Q: What does r²SCAN ΔSCF on r²SCAN+rVV10 geometries give for a Ta atom (bonded to 5 N) of intact adsorbed Ta(NMe2)5 on fluorinated monoclinic HfO2(-111), with 18.3 F per nm² (coverage 0.76 per nm²) (remark: not checked against measurements; the surface is metastable, as it has a lower form; a bond of the surface opens; less sure for a transition metal in a compound)?
A: The Ta 4f7/2 binding energy shift with respect to the Ta atom bonded to 5 N in Ta(NMe2)5 vapour is 3.48 eV, the initial-state part of the Ta 4f7/2 shift (relative to Ta bonded to 5 N in gaseous Ta(NMe2)5) is 4.14 eV and the final-state (screening) part of the Ta 4f7/2 shift (relative to Ta bonded to 5 N in gaseous Ta(NMe2)5) is -0.66 eV.